According to DFT-HSE06, an interfacial N dangling bond backed by three Ga, with F added, in Al2SiO5/GaN(0001) (1.2 Å into the GaN from interface 2, the N face, (000-1), of GaN against Al2SiO5) (remark: one site in one model; the passivant doesn't stay bonded at the defect; the defect moves or rebonds away from this site; its depth differs with its charge) has a net spin moment (charge state -1) of 1 μB, a length of the F atom's shortest bond, to Al (charge state -1) of 1.713 Å, an intrinsic atomic orbital (IAO) charge of the F atom (charge state -1) of -0.58 e and a largest Hirshfeld spin of one atom, on N (charge state -1) of 0.77 μB.